Simulation summary

CaLa2Cu2Al7 [C2/m], neutral copper-on-lanthanum antisite defect, 36-atom simulation cell, with respect to the elemental phases | PET-MAD-S 1.6 (machine-learned potential) | defect formation enthalpy ΔHf 1.88 eV
Mg5Zn2In [Fmmm], neutral magnesium vacancy (4-fold site), 32-atom simulation cell, with respect to the elemental phases | r²SCAN (remark: doubtful) | defect formation enthalpy ΔHf 1.05 eV
Sc4CdZnO8 [F-43m], neutral scandium vacancy, 28-atom simulation cell, with respect to the elemental phases | r²SCAN | defect formation enthalpy ΔHf 13.98 eV
Sc3Si5 [P31m], neutral Si interstitial, 24-atom cell, Sc-rich | MACE-MPA-0 (machine-learned potential) | defect formation enthalpy ΔHf 2.34 eV
Cd3Hg3S5Te [Cm], neutral Te-on-S antisite (site 3 of 3), 36-atom cell, from the pure elements | LDA (remark: doubtful: it includes the strain energy of another functional's geometry) | defect formation enthalpy ΔHf 0.45 eV
La4RuGa2 [P1], neutral Ru-on-La antisite (site 4 of 8), 28-atom cell, from the pure elements | optB88-vdW (remark: doubtful: it includes the strain energy of another functional's geometry) | defect formation enthalpy ΔHf 1.36 eV
LaMn2BSi2 [P4/mmm], neutral silicon-on-boron antisite defect, 24-atom simulation cell, with respect to the elemental phases | SevenNet-0 (machine-learned potential) | defect formation enthalpy ΔHf 1.90 eV
LuCoH3 [Cmcm], neutral Co vacancy, 30-atom cell, from the pure elements | PBEsol | defect formation enthalpy ΔHf 1.59 eV
TiNb2Cu [P4mm], neutral titanium-on-niobium antisite defect (next to 2 Cu, 8 Nb and 4 Ti), 32-atom simulation cell, with respect to the elemental phases | r2SCAN+SOC (remark: doubtful: it includes the strain energy of another functional's geometry) | defect formation enthalpy ΔHf 0.16 eV
NbRhPtPd [I-4m2], neutral rhodium vacancy, 32-atom simulation cell, with respect to the elemental phases | PET-OMat-S (machine-learned potential) | defect formation enthalpy ΔHf 1.96 eV
Zr4Au3In [P4/mmm], neutral gold self-interstitial, 32-atom simulation cell, with respect to the elemental phases | PET-OMAD-S (machine-learned potential) | defect formation enthalpy ΔHf 1.97 eV
WMoSe3Te [P-6m2], neutral Se-on-W antisite, 48-atom cell, from the pure elements | r²SCAN (remark: doubtful: it includes the strain energy of another functional's geometry) | defect formation enthalpy ΔHf 4.83 eV
Pd8InSn2 [Immm], neutral palladium-on-tin antisite defect, 33-atom simulation cell, with respect to the elemental phases | SevenNet-l3i5 (machine-learned potential) | defect formation enthalpy ΔHf 2.05 eV
TiNb2TaC4 [P4/mmm], neutral carbon vacancy (next to 2 Nb, 2 Ta and 2 Ti), 32-atom simulation cell, with respect to the elemental phases | r²SCAN (remark: doubtful) | defect formation enthalpy ΔHf 0.60 eV
SnSi7C8 [C2], neutral Si vacancy (site 4 of 4), 48-atom cell, from the pure elements | r²SCAN | defect formation enthalpy ΔHf 7.83 eV
Ba3Sc2Bi4 [C2/m], neutral bismuth vacancy (6-fold site), 27-atom simulation cell, with respect to the elemental phases | SevenNet-0 (machine-learned potential) | defect formation enthalpy ΔHf 1.27 eV